DFT results

Within r²SCAN+rVV10, NiBi2 (Pnma) is found to have a CIELAB lightness of 82, an a* (CIELAB colour) of 1, a b* of 2 and a CIELAB chroma C* of 2.

A15 Ti3Ir (Pm-3n) was studied in r²SCAN, where its CIELAB lightness equals 84, its a* (CIELAB colour) equals -1, its b* equals 9 and its CIELAB chroma C* equals 9.

ordered PdGe0.5Si0.5 (P21/m) was studied in r²SCAN, where its CIELAB lightness equals 77, its a* (CIELAB colour) equals -1, its b* equals -2 and its CIELAB chroma C* equals 2.

Within r²SCAN, ScVFe4 (F-43m) is found to have a CIELAB lightness of 82, an a* (CIELAB colour) of 1, a b* of 5 and a CIELAB chroma C* of 5.

Within r²SCAN, TiTaSnC (P-6m2) is found to have a CIELAB lightness of 73, an a* (CIELAB colour) of 3, a b* of -3 and a CIELAB chroma C* of 4.

Co6NiRh (P-6m2) was studied in r²SCAN, where its CIELAB lightness equals 87, its a* (CIELAB colour) equals -2, its b* equals 1 and its CIELAB chroma C* equals 2.

Within r²SCAN, Ca2Pt4Al3 (Cmce) is found to have a CIELAB lightness of 80, an a* (CIELAB colour) of 1, a b* of 8 and a CIELAB chroma C* of 8.

Within r²SCAN, YCo4Sn2Ge4 (I-42m) is found to have a CIELAB lightness of 78, an a* (CIELAB colour) of -1, a b* of 2 and a CIELAB chroma C* of 2.

UIrSi3 (I4mm) was studied in r²SCAN, where its CIELAB lightness equals 76, its a* (CIELAB colour) equals 0.00, its b* equals 0.00 and its CIELAB chroma C* equals 0.00.

Within r²SCAN, Sr2RhPdAl4 (Amm2) is found to have a CIELAB lightness of 75, an a* (CIELAB colour) of 8, a b* of 13 and a CIELAB chroma C* of 15.

CaRhSn2 (Cmcm) was studied in r²SCAN, where its CIELAB lightness equals 72, its a* (CIELAB colour) equals 0.00, its b* equals 0.00 and its CIELAB chroma C* equals 1.

Within r²SCAN, FeRuPtGa (F-43m) is found to have a CIELAB lightness of 78, an a* (CIELAB colour) of 3, a b* of -4 and a CIELAB chroma C* of 5.

Within r²SCAN, ScRu2SiC (Cmcm) is found to have a CIELAB lightness of 76, an a* (CIELAB colour) of 1, a b* of 4 and a CIELAB chroma C* of 4.

Sr3InAlSn2 (Imm2) was studied in r²SCAN, where its CIELAB lightness equals 74, its a* (CIELAB colour) equals -2, its b* equals -3 and its CIELAB chroma C* equals 3.

Ca3ScZn4 (P4/mmm) was studied in r²SCAN, where its CIELAB lightness equals 74, its a* (CIELAB colour) equals 1, its b* equals -3 and its CIELAB chroma C* equals 4.

Within r²SCAN, Hf3Cu8 (Pnma) is found to have a CIELAB lightness of 80, an a* (CIELAB colour) of 2, a b* of 4 and a CIELAB chroma C* of 4.